1. ZrPtSi (Pnma, orthorhombic), +1.5% biaxial strain parallel to (001): DFT-PBEsol energy relative to the unstrained cell 7.851 meV/atom, mean in-plane stress, positive in tension 5.127 GPa
2. zinc tungstate (ZnWO4) (F-43m, cubic): DFT-PBEsol bulk modulus 67 GPa [experiment: ZnWO4 (wolframite, P2/c): bulk modulus = 145 GPa]
3. CdInAlO4 (Imma, orthorhombic), +2.4% biaxial strain parallel to (001): HSE06@PBE calculated band gap 2.7 eV
4. β-Li3PO4 (Pmn21), +0.75% biaxial strain in the (100) plane: DFT-PBE static dielectric constant 6
5. LaYO3 (P3m1), +3% biaxial strain in the (10-10) plane: MACE-MPA-0+D3(BJ) (machine-learned potential) energy relative to the unstrained cell 5.841 meV/atom, mean in-plane stress, positive in tension 2.352 GPa
6. MoAg (Cmmm), -2.4% uniaxial strain along [100]: MACE-MPA-0 (machine-learned potential) energy relative to the unstrained cell 0.716 meV/atom, uniaxial stress, positive in tension -0.513 GPa
7. Nb4AlTe8 (F-43m, cubic), (111) biaxial strain, ε_∥ = +3%, ε_⊥ = 0: PET-OMAD-S (machine-learned potential) energy relative to the unstrained cell 18.22 meV/atom, mean in-plane stress, positive in tension 3.503 GPa
8. Sn2CdZnO4 (P4/mmm): MACE-MPA-0 (machine-learned potential) bulk modulus 103 GPa
9. TiSi3C4 (P3m1, trigonal): DFT-PBEsol calculated band gap 1.1 eV
10. Hf2Zr2C3N (R3m, rhombohedral), +1.5% uniaxial deformation along [0001]: DFT-PBE mean transverse strain -0.291 %
11. Ta2VNbO10 (Amm2, orthorhombic): DFT-PBE volume 17 Å³/atom
12. PbSnO2Te (I4mm, tetragonal): DFT-PBE volume 21 Å³/atom
13. ilmenite-type cadmium titanate: DFT-PBEsol lattice constant a 5.242 Å, lattice constant c 14.85 Å, density 5.873 g/cm³, mean distance to the nearest neighbour 1.950 Å, shortest distance from Cd to its first shell of neighbours 2.219 Å, longest distance from Cd to its first shell of neighbours 2.411 Å [experiment: a = 5.234, c = 14.822 Å (ilmenite, powder), density = 5.8 g/cm³ (ilmenite)]
14. HfCrTiN3 (Imm2, orthorhombic): SevenNet-0 (machine-learned potential) (remark: without LO-TO splitting) highest zone-center phonon 506 cm-1
15. Sn4S5Se3 (Cm), -3.6% uniaxial strain along [010], other dimensions held: DFT-PBEsol mean distance to the nearest neighbour 2.588 Å, shortest distance from Se to its first shell of neighbours 2.664 Å, longest distance from Se to its first shell of neighbours 2.686 Å
16. Al2Ga2NP3 (R3m, rhombohedral), under 1.5 GPa: DFT-PBEsol change in volume -1.538 %
17. vanadium disulfide (VS2), nanosheet: DFT-PBE electron affinity 5.9 eV
18. SrSc2SnO6 (R32, rhombohedral): DFT-PBE formation energy -2.7 eV/atom
19. zinc germanium nitride (ZnGeN2) (R3m, rhombohedral), in the unit cell of ZnSiN2: PET-MAD-S 1.6+D3(BJ) (machine-learned potential) lowest optical phonon at the zone centre (negative if imaginary) 123.4 cm⁻¹
20. NbRh (Pmma), +2% uniaxial strain along [010]: DFT-PBEsol density of states within about 0.2 eV of the Fermi level 1.054 states/eV per atom, mean Fermi velocity 3.886 10⁵ m/s, energy relative to the unstrained cell 4.909 meV/atom, uniaxial stress, positive in tension 4.914 GPa
21. WReSe3Te (P3m1, trigonal): vdW-DF calculated band gap 0.0 eV
22. SnSi3C4 (P-43m, cubic), -0.5% uniaxial deformation along [111]: DFT (LDA) calculated band gap 1.7 eV
23. titanium dioxide (TiO2) (P42/nmc, tetragonal): DFT-PBE (remark: without LO-TO splitting) highest zone-center phonon 633 cm-1 [experiment: TiO2 (rutile, P42/mnm): highest zone-centre phonon = 826 cm⁻¹ (B2g, highest Raman-active mode)]
24. cupric oxide (CuO) (P63mc, hexagonal): vdW-DF-C09 lowest optical phonon at the zone centre (negative if imaginary) 66.30 cm⁻¹
25. ZrMoN2 (P-3m1): PET-OMat-S (machine-learned potential) (remark: without LO-TO splitting) highest zone-center phonon 534 cm-1
26. GeSi7 (Pm, monoclinic), +1.2% uniaxial deformation along [001]: DFT-PBEsol (remark: without LO-TO splitting) highest zone-center phonon 495 cm-1
27. CsKPtCl3Br3 (R3m, rhombohedral): PET-MAD-S 1.6 (machine-learned potential) elastic constant C44 4.93 GPa
28. VFeC (P3m1), -0.8% uniaxial strain along [0001]: DFT-PBEsol (remark: doubtful) density of states within about 0.2 eV of the Fermi level 0.975 states/eV per atom, spin polarisation near the Fermi level 11.70 %
29. BiSbO2Se2 (Cmmm, orthorhombic): DFT (r2SCAN) (remark: doubtful: it includes the strain energy of another functional's geometry) formation energy -0.5 eV/atom
30. YBi2O4Cl (P4/mmm), +2.25% biaxial strain in the (110) plane, other dimensions held: DFT-PBEsol lowest optical phonon at the zone centre (negative if imaginary) 51.48 cm⁻¹, mean electronic relative permittivity 5.620, long-wavelength refractive index (mean over directions) 2.371
31. Ga2NP (P3m1, trigonal): PBE+SOC calculated band gap 0.0 eV
32. LuYAl2O6 (P4/mmm, tetragonal): DFT-PBE formation energy -3.1 eV/atom